Computed values

[PBEsol+DMFT] ZrRhCuSi2 (space group I-4m2): highest long-lived on-site d-electron moment in the paramagnetic (PM) phase = 0.069 Bohr magnetons, largest instantaneous d-shell magnetic moment = 1.129 Bohr magnetons, ratio of the quasiparticle effective mass to the band mass = 1.026
[r²SCAN+SOC] BaAu4Bi (space group F-43m), Ag-for-Au substitution, substituted fraction x = 1/16 (remark: doubtful: it includes the strain energy of another functional's geometry): substitutional energy = 0.1 eV
[r2SCAN] Nb2AgF12 (space group P-1), free-standing 2D crystal, 1 monolayer: near-Fermi-level density of states (DOS, window half-width ≈ 0.2 eV) = 0.376 states/eV per atom
[rVV10] WMo3Se3Te5 (space group P1), neutral Mo-on-Te antisite (site 2 of 5), 24-atom host supercell, chemical potentials taken from the elemental phases (remark: doubtful: it relaxed to a cell whose proportions differ from the given one's by over 8%): ΔEf = 4.1 eV
[PET-OMAD-S (machine-learned potential)] K2SrCr2O8 (space group R-3m): stiffness matrix element C44 = 18.27 GPa, Poisson's ratio (Voigt–Reuss–Hill average) = 0.300, aggregate compressional wave velocity VP = 4.394 km s⁻¹, speed of sound (shear waves, polycrystal) = 2.350 km s⁻¹, ΘD (elastic) = 318.8 K
[r2SCAN] Zr2WSi2(100) (space group P4/mbm), 6.7 Å thick film: average nearest-neighbour interatomic distance = 2.587 Å, height difference between the highest and lowest nuclei in the film = 5.417 Å, minimum nearest-neighbour distance = 2.469 Å
[HISS] Pd2Au6Al (space group C2/m): near-Fermi-level density of states (DOS, window half-width ≈ 0.2 eV) = 0.232 states/eV per atom
[HSE06] LiAgGa2S4 (space group I-4): V/N = 21 Å^3/atom
[vdW-DF3-opt1] Zr2Co (space group I4/mcm), Hf substituting for Zr, 1 in 16: near-Fermi-level density of states (DOS, window half-width ≈ 0.4 eV) = 1.133 states/eV per atom
[Stillinger-Weber (force field)] HgZn4Te5 (space group R3m): V/N = 29 Å^3/atom
[MGGAC] Sc4RuAg3 (space group P4/mmm), neutral Ag vacancy (next to 5 Ag, 1 Ru and 8 Sc), 32-atom supercell: near-Fermi-level density of states (DOS, window half-width ≈ 0.4 eV) = 0.764 states/eV per atom
[HSE03] CrRh3 (space group P-6m2), (11-20) surface, 4.0 Å film: electron work function = 4.1 eV
[PET-OMat-S (machine-learned potential)] Mg5Sc4 (space group I4/mmm), neutral Mg vacancy (next to 6 Mg and 6 Sc), supercell size: 27 atoms, chemical potential limit: Sc-rich: ΔEf = 1.5 eV
[r2SCAN] Pb3SnO6 (space group R-3): length of lattice vector a = 5.930 Å, cell parameter along the c axis = 14.19 Å
[r2SCAN] Si5C (space group P-4m2), S-for-C substitution, substituted fraction x = 1/8: length of lattice vector a = 3.643 Å, cell parameter along the c axis = 15.16 Å, ⟨d⟩ from the doped site to its 4 NNs = 2.389 Å, atomic volume change ΔΩ/Ω0 = 2.231 %
[HSE06] MgHfN2 (space group Fdd2): V/N = 14 Å^3/atom